Computed values

* MgZrF6 (magnesium hexafluorozirconate) (space group Fm-3m, #225): sX-LDA calculated widest gap near the Fermi level 9.394 eV, calculated gap between filled and empty levels 9.394 eV
* Ca2CdBi2 (space group Cmc21, #36), Hg replacing Cd, 1 out of 6: HSE06 calculated widest gap near the Fermi level 0.391 eV, calculated gap between filled and empty levels 0.391 eV
* MgHg3Zn2Te6 (space group P3m1, #156), Al replacing Hg (site 1 of 3), 1 out of 9: HSE06 calculated widest gap near the Fermi level 0.667 eV, calculated gap between filled and empty levels 0.000 eV
* ordered Cs0.4Li0.6Br (space group C2/m, #12), S replacing Br (4-fold site), 1 out of 15: HSE06 calculated widest gap near the Fermi level 2.665 eV, calculated gap between filled and empty levels 2.319 eV, net spin moment of the cell 1 μB, largest spin moment on one atom 0.575 μB
* BaCe2ZnS5 (space group I4/mcm, #140): HSEsol (remark: doubtful: the cells may be in different spin or electronic states, so their differences needn't come from the stated change) calculated widest gap near the Fermi level 1.507 eV, calculated gap between filled and empty levels 1.507 eV
* cubic BZO (space group Pm-3m, #221), Mg replacing Ba, 1 out of 8: evGW0@r2SCAN calculated widest gap near the Fermi level 5.056 eV, calculated gap between filled and empty levels 5.056 eV [measured: undoped BaZrO3 (cubic perovskite, Pm-3m): band gap = 5.3 eV]
* Mg2AgInSe4 (space group I-42m, #121), Au replacing Mg, dopant: Au, 25%: HSE06 calculated widest gap near the Fermi level 1.216 eV, calculated gap between filled and empty levels 0.000 eV
* ordered In0.5Ga0.5S0.125Se0.875 (space group Cm, #8), neutral vacant In site (site 2 of 4), simulation box of 48 atoms: HSE06+D3(BJ) calculated widest gap near the Fermi level 0.768 eV, calculated gap between filled and empty levels 0.000 eV